{"formula": "InBi", "sg": "Pm-3m", "xc": "PET-OMat-S (machine-learned potential)", "energy relative to the F-43m structure [meV/atom]": 58.99}
{"formula": "ordered In0.5Al0.5Sb", "sg": "P-4m2, No. 115", "xc": "PET-MAD-S 1.6+D3(BJ) (machine-learned potential)", "energy relative to the F-43m structure [meV/atom]": -4.05}